a-SiO2 with an OH site density of 4.1 sites/nm², reaction [C7H17NO2Si]H* + Hf(NMe2)4 → [C7H17NO2Si]Hf(NMe2)3* + HNMe2 (Hf(NMe2)4 = tetrakis(dimethylamido)hafnium) at a full inhibitor layer of (3-aminopropyl)triethoxysilane (bound by APTES + H* → SiC7H18NO2* + C2H6O; 1.4 per nm²), less one molecule per cell,, supercell area 1.45 nm², p_gas = 10 Pa by transition-state theory on rev-vdW-DF2//r2SCAN+rVV10 (remark: not checked against measurements; one patch of a glass that a learned potential made; other bonds change too; the slab has a lower form; with estimated vibrations) → base-10 logarithm of the per-site net rate in s⁻¹ at 150 °C, assuming no competing reactions -5.0, base-10 logarithm of the per-site net rate in s⁻¹ at 250 °C, assuming no competing reactions -5.1, base-10 logarithm of the per-site net rate in s⁻¹ at 350 °C, assuming no competing reactions -5.1
clean (0001) surface of ruthenium, reaction RuCpEt(CO)2 → C9H9O2Ru* + H* (by C-H scission; RuCpEt(CO)2 = dicarbonyl(cyclopentadienyl)(ethyl)ruthenium) at a full inhibitor layer of acetylacetone (enol) (bound by Hacac → C5H7O2* + ½ H2; 2.5 per nm²), less one molecule per cell,, supercell area 1.57 nm², p_gas = 10 Pa by transition-state theory on r2SCAN+rVV10 (remark: not checked against measurements; assumes that the H is carried off; with estimated vibrations) → base-10 logarithm of the per-site net rate in s⁻¹ at 150 °C, assuming no competing reactions 4.2, base-10 logarithm of the per-site net rate in s⁻¹ at 250 °C, assuming no competing reactions 4.2, base-10 logarithm of the per-site net rate in s⁻¹ at 350 °C, assuming no competing reactions 4.1
amorphous Si3N4, surface groups: 4.3 NH2/nm² + 4.3 NH/nm², reaction N-H* + HfCl4 → N-HfCl3* + HCl at a full inhibitor layer of butylamine (bound by BuNH2 → C4H11N*; 1.7 per nm²), supercell area 1.16 nm², p_gas = 10 Pa by transition-state theory on r2SCAN+rVV10 (remark: not checked against measurements; its edge-sharing tetrahedra may be unusually reactive; no saddle was found; one patch of a glass that a learned potential made; the products lie above the transition state; the slab has a lower form; with estimated vibrations) → base-10 logarithm of the per-site net rate in s⁻¹ at 150 °C, assuming no competing reactions 3.4, base-10 logarithm of the per-site net rate in s⁻¹ at 250 °C, assuming no competing reactions 4.1, base-10 logarithm of the per-site net rate in s⁻¹ at 350 °C, assuming no competing reactions 4.1
a-Al2O3 with an OH site density of 7.2 sites/nm², reaction [C3H7O]* + MoO2Cl2 → Cl* + [C3H7O]MoO2Cl at a full inhibitor layer of isopropanol (bound by iPrOH + OH* → C3H7O* + H2O; 3.6 per nm²), less one molecule per cell,, supercell area 1.11 nm², p_gas = 10 Pa by transition-state theory on r2SCAN+rVV10 (remark: not checked against measurements; an unconfirmed saddle; one patch of a glass that a learned potential made; the slab has a lower form; with estimated vibrations) → base-10 logarithm of the per-site net rate in s⁻¹ at 250 °C, assuming no competing reactions 2.8, base-10 logarithm of the per-site net rate in s⁻¹ at 400 °C, assuming no competing reactions 2.0, base-10 logarithm of the per-site net rate in s⁻¹ at 550 °C, assuming no competing reactions 1.5
a-HfO2 with an OH site density of 6.7 sites/nm², reaction O-H* + HfI4 → O-HfI3* + HI at a full inhibitor layer of (dimethylamino)trimethylsilane (bound by SiMe3(NMe2) + H* → SiC3H9* + C2H7N; 2.5 per nm²), supercell area 1.19 nm², p_gas = 10 Pa by transition-state theory on optB88-vdW//r2SCAN+rVV10 (remark: not checked against measurements; one patch of a glass that a learned potential made; with estimated vibrations) → base-10 logarithm of the per-site net rate in s⁻¹ at 150 °C, assuming no competing reactions -7.8, base-10 logarithm of the per-site net rate in s⁻¹ at 250 °C, assuming no competing reactions -6.7, base-10 logarithm of the per-site net rate in s⁻¹ at 350 °C, assuming no competing reactions -5.9